First-principles data

Q: What does HSE06-D3(BJ) give for the band of the rock of CH3 bonded to Si (mixed with the antisymmetric Si-C stretch of CH3 bonded to Si; motion of the slab's own bonds; the 3rd highest in wavenumber of 3 such; 2 modes per cell) at the reacting site after the step O-H* + SiMe3(NMe2) → O-SiMe3* + HNMe2 on α-quartz SiO2(10-10) with 7.6 vicinal silanols per nm² (1.3 nm² cell) (remark: such values missed their lab check in r2SCAN+rVV10; the product may have lower forms; less sure, as it couples to atoms that were held)?
A: The mean harmonic wavenumber weighted by IR intensity is 689 cm⁻¹.

Task: estimate the PBEsol result for the band of the Si-H stretch of SiH3 bonded to C (2 modes per cell) at the reacting site after the step Si2H6(g) → SiH3* + SiH3* (at the two atoms of one dimer (bare Si and bare C)) on Si(001)-2×1 with all other surface sites capped by H (2.4 nm² surface cell) (remark: the product may have lower forms).
Answer: mean harmonic wavenumber weighted by IR intensity 2115 cm⁻¹